## Al4MgZnO8 in F-43m
DFT (LDA) results
ΔE_mix vs. Fd3̄m Al₂ZnO₄ and Fd3̄m Al₂MgO₄: -1.620 meV/atom